{"compound": "TiNi2Si3", "space_group": "I4/mmm", "system": "(101) surface, 3.7 Å film", "method": "AM05", "density of states within about 0.2 eV of the Fermi level [states/eV per atom]": 0.557}
{"compound": "Cr4SnSe8", "space_group": "R-3m", "system": "neutral Se vacancy (site 1 of 2), 26-atom cell", "method": "DFT-LDA", "density of states within about 0.4 eV of the Fermi level [states/eV per atom]": 0.379, "spin polarisation near the Fermi level [%]": 82.57, "net spin moment of the cell [μB]": 22.15, "largest spin moment on one atom [μB]": 3.267}
{"compound": "Pd3CuGa2", "space_group": "P4/mmm", "method": "MACE-MPA-0 (machine-learned potential)", "formation energy [eV per atom]": -0.49}
{"compound": "Sc4BiTeSe2", "space_group": "I-4m2", "method": "r2SCAN meta-GGA", "formation energy [eV per atom]": -1.39}
{"compound": "LuAlTa2O8", "space_group": "P2", "method": "GGA-PBEsol", "calculated band gap [eV]": 3.60}
{"compound": "La2RuSi", "space_group": "R3m", "system": "(11-20) face, 10.4 Å thick film", "method": "r2SCAN meta-GGA", "mean distance to the nearest neighbour [Å]": 2.606, "distance between the film's outermost nuclei [Å]": 8.821, "shortest distance between two atoms [Å]": 2.370}
{"compound": "CaAu2In2", "system": "(100) film, about 9 Å thick (on the ordered crystal's own axes), with Sn for the outermost In", "method": "GGA-PBEsol", "density of states within about 0.2 eV of the Fermi level [states/eV per atom]": 0.584}
{"compound": "Na2ZrTeO6", "space_group": "R-3", "system": "(11-20) surface, 8.3 Å film", "method": "HSE06 hybrid DFT", "electron affinity [eV]": 3.84}